Calculated properties

[PET-OMat-S (machine-learned potential)] Co2Fe (110) in C2/m, no. 12, 10.2 Å slab: γ_surf = 2.5 J/m^2
[PBEsol] Ta5Co in C2/m (remark: without LO-TO splitting): ω_max(Γ) = 195 cm-1
[HSE06] Rh2TiGe in I4/mmm, no. 139: electronic density of states near the Fermi level (within about 0.4 eV) = 0.195 states/eV per atom
[PBEsol] CaRhZn2 in Cmcm: enthalpy of formation = -0.4 eV per atom
[HSE06] CaHgAs in C2/m: computed bandgap = 0.6 eV
[LDA] ZnAg4Ca5 (101) in P4/mmm, no. 123, 7.2 Å slab: workfunction = 3.4 eV
[r2SCAN] 4M-yttrium fluoroselenide, P on the Se site (site 4 of 4), site fraction 1/16: energy of substitution = 3.1 eV
[r2SCAN] MnTi4Se8 in I-4m2, no. 119, neutral Se vacancy (3-fold site), 26 atoms per supercell, pure elements as reference (remark: doubtful): defect formation energy = 2.3 eV
[r2SCAN0] Cd3S2Se in Pmn2_1, no. 31, Zn on the Cd site (next to 4 S), site fraction 1/12: computed largest Eg near the Fermi energy = 2.688 eV, computed HOMO-LUMO gap = 2.688 eV
[PBEsol+DMFT] Ni4Pd (110) in I4/m, no. 87, 4.0 Å slab: maximum PM-phase persistent d-shell moment = 0.857 μ_B, largest unscreened (instantaneous) d-shell local moment = 1.038 μ_B, mass enhancement factor = 7.276
[optB88-vdW] SnPbSe2 (11-20) in R-3m, no. 166, 4.3 Å slab: VBM depth below vacuum = 4.8 eV
[HISS] Al4CoTi in Amm2, no. 38, neutral C interstitial, supercell of 36 atoms: electronic density of states near the Fermi level (within about 0.4 eV) = 0.326 states/eV per atom
[PET-OMat-S (machine-learned potential)] TiZrSi4 (010) in P-1, no. 2, 5.0 Å slab: γ_surf = 1.5 J/m^2
[PBEsol] Ta25Ca2C27 in Immm, no. 71, close dopant pair (remark: doubtful): binding energy Eb of the defect pair (negative for attraction) = 0.110 eV
[PBEsol] Cu2B2S3Se in C2, no. 5, Pt on the Cu site, site fraction 1/8: energy of substitution = 1.4 eV
[HISS] Zn8SSe7 in R3m, no. 160: computed largest Eg near the Fermi energy = 2.885 eV, computed HOMO-LUMO gap = 2.885 eV
[LDA] SnGaTe in R-3m, no. 166: bulk modulus B0 = 33 GPa
[PBEsol] corundum vanadium(III) oxide in R-3c, no. 167, Sn on the vanadium site, site fraction 1/16 (remark: doubtful): electronic density of states near the Fermi level (within about 0.4 eV) = 0.570 states/eV per atom, spin polarization ratio near the Fermi energy = 26.62 %, M_tot per cell = 16.09 μ_B, maximum spin magnetic moment on a single atom = 1.118 μ_B
[r2SCAN] Ga4NiPt3La2 in P-4m2, no. 115, neutral native Ga interstitial, supercell of 30 atoms: electronic density of states near the Fermi level (within about 0.4 eV) = 0.562 states/eV per atom
[r2SCAN+rVV10] Mo2WS3Te3 in Cm, no. 8: volume per atom = 21 Å3/atom
[r2SCAN] Sn4ZnNi2 in C2/m, no. 12: unit-cell parameter a = 7.390 Å, cell length b = 4.274 Å, c lattice constant = 8.955 Å, crystal density = 8.028 g/cm³, average nearest-neighbor distance = 2.592 Å, Sn–neighbour distance averaged over the 4 closest atoms = 2.685 Å
[WC] TaRu3Si2 in P4/mmm: electronic density of states near the Fermi level (within about 0.4 eV) = 0.517 states/eV per atom
[HSE06] Al2Ag2Sr (100) in I4/mmm, no. 139, 4.3 Å slab (remark: doubtful): electronic density of states near the Fermi level (within about 0.2 eV) = 0.538 states/eV per atom
[PBEsol] CoRhScSi2 (100) in I-4m2, no. 119, 7.7 Å slab: γ_surf = 2.3 J/m^2